Computed values

glassy InGaZnO4, O atom (bonded to 3 In and 1 Ga; 3.23 Å from the defect) at an O vacancy holding one H (charge -1; as H on metal; the missing O was bonded to 1 In, 1 Ga and 1 Zn; nearest metals In at 1.9 Å, Ga at 2.1 Å, Zn at 2.1 Å, Ga at 2.8 Å and Ga at 3.2 Å) by LAK on r²SCAN geometries (remark: such values missed their lab check; a learned potential made the glass; it may ionize in a larger cell; metals trap two of the electrons, and in HSE06 such forms are almost never as stable as charge +1) → quadrupole coupling C_Q of ¹⁷O 2.20 MHz
alpha-quartz SiO2 (P3_221, no. 154), Ga–H defect pair (Ga(Si)–H(i)), charge 0, C1 symmetry, local vibrational mode: the only one, mainly a stretch of O-H by PBEsol at r²SCAN's lattice → harmonic wavenumber 3329 cm-1